Calculated properties

Formula  System  Method  Remark  Result
α-cristobalite SiO2(101) terminated by 4.9 non-geminal single silanol groups per nm²  reaction O-Hf(NEtMe)3* + Me2NNH2 → O-Hf(NEtMe)2(NHNMe2)* + HNEtMe (co-reactant's ligand exchange; following O-H* + Hf(NEtMe)4 → O-Hf(NEtMe)3* + HNEtMe; the grafted Hf is bonded to one O and one OH of the surface), 1.63 nm² simulation cell  rev-vdW-DF2//r2SCAN+rVV10  r2SCAN+rVV10 missed its lab check on barriers; a higher saddle may lie on the way; a lower path may exist  activation barrier (from the adsorbed state) 1.35 eV; transition-state energy (relative to the separated reactants) 0.36 eV; reverse barrier (from the adsorbed products) 0.53 eV
(2×1) Si(100) with F on every dimer atom, one each  etch step F2(g) → F (on a further Si and a further Si) + F (on a further Si), with the surface's Si-Si parted (the first reaction of F2 near the Si-Ge back bond of (*Ge)SiF3; once the site has reacted with 2 F2; Ge in place of two of the site's Si neighbours), in-plane supercell area: 1.18 nm2  HSE06-D3(BJ)//r2SCAN+rVV10  r2SCAN+rVV10 missed its lab check on barriers; another bond may react more easily; the saddle may be that of another motion  activation barrier (from the adsorbed state) 0.11 eV; transition-state energy (relative to the separated reactants) 0.06 eV; reverse barrier 5.53 eV; overall barrier (largest rise from any state to a later one) 0.11 eV
TiN(111), with a full layer of NH in the places of the next N  reaction N-H* + SiMe3(NMe2) → N-SiMe3* + HNMe2 (SiMe3(NMe2) = (dimethylamino)trimethylsilane), 0.93 nm² cell  RPBE//r2SCAN+rVV10  r2SCAN+rVV10 missed its lab check on barriers  activation barrier (from the adsorbed state) 3.26 eV; transition-state energy (relative to the separated reactants) 3.63 eV
amorphous Si3N4 with 4.3×10¹⁴ cm⁻² NH2 and 4.3×10¹⁴ cm⁻² NH  reaction RuO4 → RuO4* (in which the surface's Si-N bond parts) at a full inhibitor layer of butylamine (bound by BuNH2 → C4H11N*; 1.7 per nm²), less one molecule per cell,, 1.16 nm² periodic slab model  HSE06-D3(BJ)//r2SCAN+rVV10  not checked against measurements; a lower path may exist; from a constrained structure, not a true saddle; its edge-sharing tetrahedra may be unusually reactive; one patch of a glass that a learned potential made; the adsorbed precursor is ionized, so this holds only at about one per cell; the slab has a lower form  activation barrier (from the adsorbed state) 1.73 eV